{"compound": "AlAu4Ga3Mg4", "space_group": "P-43m, no. 215", "method": "SCAN", "remark": "doubtful: it includes the strain energy of another functional's geometry", "energy relative to the composition-weighted average of MgAuGa and MgAuAl in their F-43m forms [meV per atom]": -1.206}